Calculated properties

PBEsol run on CsLaTe2 [R-3m], (11-20) surface, 4.7 Å film finished: electron affinity = 2.5 eV
LDA run on Y4AsPSe2 [P2/m], Te substituting for P, 1-in-4 replacement finished: density of states within about 0.4 eV of the Fermi level = 0.343 states/eV per atom
optB88-vdW run on PdCuZnAl [P4mm] finished: density of states within about 0.4 eV of the Fermi level = 0.270 states/eV per atom
PBEsol run on NbW3 [Fm-3m], neutral Nb-site vacancy, 32-atom simulation cell finished: density of states within about 0.4 eV of the Fermi level = 0.554 states/eV per atom